First-principles data

Task: estimate the LAK + Boltzmann transport with a constant mean free path result for 9R Li (structure optimized with r2SCAN) (remark: not checked against measurements).
Answer: transverse orbital magnetoresistance Δρ/ρ at Bλ = 100 T nm (averaged over three axes) 0.93 %, transverse orbital magnetoresistance Δρ/ρ at Bλ = 1000 T nm (averaged over three axes) 15 %, relative resistivity change from orbital motion in a longitudinal magnetic field, averaged over three axes at Bℓ = 100 T nm 0.065 % and relative resistivity change from orbital motion in a longitudinal magnetic field, averaged over three axes at Bℓ = 1000 T nm 1.6 %

Task: estimate the r²SCAN+SOC + Boltzmann transport with a constant mean free path result for Sr3Rh8B6 in #69 (relaxed using the r2SCAN functional, a the shortest axis and c the longest) (remark: not checked against measurements).
Answer: transverse orbital magnetoresistance Δρ/ρ at Bλ = 100 T nm (averaged over three axes) 1.9 %, transverse orbital magnetoresistance Δρ/ρ at Bλ = 1000 T nm (averaged over three axes) 60 %, relative resistivity change from orbital motion in a longitudinal magnetic field, averaged over three axes at Bℓ = 100 T nm 0.53 % and relative resistivity change from orbital motion in a longitudinal magnetic field, averaged over three axes at Bℓ = 1000 T nm 10 %